Simulation summary

Calculations on CuAsBr4 (C2/m, No. 12) with PBE+D3(BJ) yield a cell length a of 12.44 Å, a lattice parameter b of 3.762 Å, a unit-cell parameter c of 6.719 Å, a theoretical density of 4.876 g/cm³, a mean nearest-neighbor separation of 2.636 Å and an angle between the a and c axes of the conventional cell of 97.32 degrees. With PET-OMAD-S (machine-learned potential), we obtain for CuPt-ordered In0.5Ga0.5P (R3m, No. 160) (+1% (0001) biaxial strain) a lowest optical phonon frequency at Γ (imaginary shown as negative) of 58.30 cm⁻¹. With GGA-PBEsol, we obtain for ordered Hf0.5Ti0.5C (P4/mmm, No. 123) an enthalpy of formation of -0.90 eV/atom. Calculations on FeMg3S8 (R-3, No. 148) (-1.5% (11-20) biaxial strain) with GGA-PBEsol yield a cell length a of 8.205 Å, a unit-cell parameter c of 10.05 Å, a theoretical density of 3.233 g/cm³, a mean nearest-neighbor separation of 2.222 Å, a shortest Fe nearest-neighbour distance of 2.267 Å and a longest Fe bond length in the first coordination shell of 2.293 Å. With DFT-LDA, we obtain for Nb2O5 (Pmmn) (remark: doubtful: it includes the strain energy of another functional's geometry) an enthalpy of formation of -3.03 eV/atom. In experiments on Nb2O5 (high-temperature form, P2/m), the formation enthalpy is -454 kcal/mol (298 K). Calculations on Cu3AsSe4 (I-42m) (+1.5% biaxial strain in the (100) plane, other dimensions held) with PW91 yield a DOS near EF (about ±0.2 eV) of 0.480 states/eV per atom. With optB88-vdW, we obtain for SrH4O3 (Pmc21, No. 26) (-0.8% (100) biaxial strain) a CBM effective mass of 0.48 mₑ. Calculations on Ba2FeNbO6 (P4/mmm, No. 123) (starting from the Amm2 structure) with HSE yield a largest atomic spin magnetic moment of 4.236 μB. With MACE-MPA-0 (machine-learned potential), we obtain for NbTaV2Si4 (Pmmm, No. 47) (remark: without LO-TO splitting) an ω_max(Γ) of 354 cm⁻¹. With HSE06@PBE, we obtain for a sheet of GeSb2Se2Te2 (uniaxially strained in-plane by -2%, normal to a shortest lattice vector) (remark: doubtful) an electron affinity χ of 3.81 eV. Calculations on Ni2Ge (P63/mmc, No. 194) (fixed Ni2In cell) with DFT-LDA yield a total magnetic moment per atom of 0.00 μ_B/atom. With GGA-PBE, we obtain for HfWNb2N4 (P2/m) a DOS near EF (about ±0.2 eV) of 0.454 states/eV per atom. With HSE06@PBE, we obtain for HfSi4C5 (P3m1, No. 156) a theoretical band-gap energy of 2.04 eV. With PET-OMat-S (machine-learned potential), we obtain for HfSn3S8 (R-3m, No. 166) a cell volume per atom of 24.2 A^3/atom. With GGA-PBE, we obtain for Pb2Ti2P3Cl3 (P-6m2, No. 187) (at a pressure of 0.5 GPa) a DOS near EF (about ±0.2 eV) of 0.385 states/eV per atom. Calculations on BaMg2P2 (P-3m1, No. 164) (+1.5% (0001) biaxial strain) with GGA-PBEsol yield an out-of-plane strain normal to (0001) of -0.874 %. With r²SCAN, we obtain for LiInO2 (I41/amd) a cell volume per atom of 10.9 A^3/atom. With HSE06@PBE, we obtain for Ta2O5 (I4/mmm, No. 139) (at a pressure of 5 GPa) a theoretical band-gap energy of 3.55 eV. When Ta2O5 (phase not stated) at ambient pressure is measured, the band gap is 4.0 eV (approximate). Calculations on Si3C5 (P-43m, No. 215) (-0.75% (001) biaxial strain) with WC yield a cell volume per atom of 9.1 A^3/atom. Calculations on Pb4SSe2Te (Pm, No. 6) with rev-vdW-DF2 (remark: doubtful: the gap is so narrow that the bands may be inverted) yield a directionally averaged hole effective mass (harmonic mean) of 0.163 mₑ. With PBE+D3(BJ), we obtain for TaReSe4 (P-6m2) (at 0.5 GPa) a cell volume per atom of 20.1 A^3/atom. Calculations on ferroelectric orthorhombic ZrO2 (uniaxial strain ε = +1.2% along [001]) with GGA-PBEsol yield a longest O bond length in the first coordination shell of 2.256 Å and a mean strain normal to the load axis of -0.281 %. Calculations on CuCl2 (P-3m1) with PBEsol+D3(BJ) yield an enthalpy of formation of -0.53 eV/atom. Experiment gives CuCl2 (C2/m) a formation enthalpy of -220.1 kJ/mol (298 K). Calculations on TiMo2 (Fmmm, No. 69) (uniaxial strain ε = -1% along [010]) with PET-OMAD-S (machine-learned potential) yield a cell volume per atom of 15.3 A^3/atom.